Calculated properties

When gaseous NbCl2⁻ (triplet, anion of: niobium dichloride) is calculated with B2GP-PLYP-D3(BJ)//ωB97X-D3(BJ) (remark: the singlet is spin-contaminated, so the true gap is probably about twice this; a ground state's spin is unsure), the triplet-to-singlet electronic energy change is 0.23 eV.